Rb$_2$K$_2$F$_5$ (Cmce); DFT-r2SCAN; D(E$_F$) 1.17 per eV per atom
LaPd$_4$Sb (Cmmm); DFT-r2SCAN; D(E$_F$) 0.45 per eV per atom
Sc$_2$PtZn$_2$ (Cmmm); DFT-r2SCAN; D(E$_F$) 0.51 per eV per atom
ScRh$_6$Sn$_4$ (P-6m2); DFT-r2SCAN; D(E$_F$) 0.38 per eV per atom
HfRh$_5$Al$_4$ (P4/mmm); DFT-r2SCAN; D(E$_F$) 0.23 per eV per atom
Ba$_6$PdPtAu$_2$ (R3); DFT-r2SCAN; D(E$_F$) 0.47 per eV per atom
Ca$_5$AuGa$_4$ (P4/mmm); DFT-r2SCAN; D(E$_F$) 0.47 per eV per atom
Mn$_3$RuPt$_{12}$ (P4/mmm); DFT-r2SCAN; D(E$_F$) 0.72 per eV per atom
Au$_5$In$_2$Al (Cm); DFT-r2SCAN; D(E$_F$) 0.31 per eV per atom
CaMg$_9$Al$_3$ (C2/m); DFT-r2SCAN; D(E$_F$) 0.40 per eV per atom
Co6CuP4 (P-6m2); DFT-r2SCAN; D(E$_F$) 0.22 per eV per atom
Rb$_3$CaCe$_3$Se$_8$ (R-3m); r2SCAN+rVV10; D(E$_F$) 0.98 per eV per atom
Nb$_4$ZnC$_2$ (Cmcm); DFT-r2SCAN; D(E$_F$) 0.41 per eV per atom
Y$_2$Cu$_3$Ga (Fmmm); DFT-r2SCAN; D(E$_F$) 0.62 per eV per atom
La2Au2In (P4/mbm); DFT-r2SCAN; D(E$_F$) 0.68 per eV per atom
Sr$_3$Mn$_2$O$_5$Cl$_2$ (I4/mmm); r2SCAN+U; D(E$_F$) 0.18 per eV per atom
Y3MnAl3Si2 (P-62m); DFT-r2SCAN; D(E$_F$) 0.39 per eV per atom
Ca$_2$PdPt$_3$Ga$_4$ (P-4m2); DFT-r2SCAN; D(E$_F$) 0.48 per eV per atom
La$_2$CuGa$_3$ (P-6m2); DFT-r2SCAN; D(E$_F$) 0.74 per eV per atom
Ni$_7$GaGe$_2$ (I4/mmm); DFT-r2SCAN; D(E$_F$) 0.41 per eV per atom
ScHf3C2Se2 (P3m1); DFT-r2SCAN; D(E$_F$) 0.32 per eV per atom
Ba$_2$Pt$_4$In$_3$Bi (P-4m2); DFT-r2SCAN; D(E$_F$) 0.36 per eV per atom
Sc$_5$Co$_2$Te (I4/mcm); DFT-r2SCAN; D(E$_F$) 0.67 per eV per atom
La$_3$Fe$_8$B$_6$ (Fmmm); DFT-r2SCAN; D(E$_F$) 0.30 per eV per atom
FeRh$_5$Ga$_6$ (Immm); DFT-r2SCAN; D(E$_F$) 0.21 per eV per atom
Sr$_3$Mg$_3$In$_8$ (Immm); DFT-r2SCAN; D(E$_F$) 0.32 per eV per atom
Mg2IrSb (P63/mmc); DFT-r2SCAN; D(E$_F$) 0.22 per eV per atom
Sr$_4$MgRh (C2/c); DFT-r2SCAN; D(E$_F$) 0.71 per eV per atom
Ba$_4$Ir$_3$O$_{10}$ (Cmce); DFT-r2SCAN; D(E$_F$) 0.069 per eV per atom
Sc$_5$RuIn$_2$ (Pbam); DFT-r2SCAN; D(E$_F$) 0.66 per eV per atom
BaCa$_2$LaIr (P4/mmm); DFT-r2SCAN; D(E$_F$) 0.81 per eV per atom
pyrite-type nickel diphosphide; DFT-r2SCAN; D(E$_F$) 0.059 per eV per atom